Simulation summary

We ran DFT-r2SCAN on 3C-SiC (space group F-43m, cubic) and found that its relative energy E_rel (reference: P63mc structure) is 0.16 meV per atom.
We ran DFT-PBE on zincblende ZnS (space group F-43m, cubic) and found that its relative energy E_rel (reference: P63mc structure) is -1.59 meV per atom.